r2SCAN+rVV10 run on N2O on the Ge(100)-(2×1):Cl surface, one Cl on every dimer atom, coverage 0.78 per nm², intact finished: nearest nonbonded approach of adsorbate O to surface Ge = 3.16 Å, maximum change in N–O bond length upon adsorption = 0.007 Å, largest change in N–N bond distance upon adsorption = -0.005 Å
r2SCAN+rVV10 run on adsorbed HCHO on the Si0.5Ge0.5(100)-2×1 surface with singly H-terminated dimers (one H per dimer atom), coverage 0.82 per nm², intact (remark: one random arrangement of the alloy; at best metastable, as a reacted form is lower in r2SCAN+rVV10) finished: nearest nonbonded approach of adsorbate O to surface Ge = 3.26 Å, maximum change in C–O bond length upon adsorption = 0.005 Å, maximum change in C–H bond length upon adsorption = -0.002 Å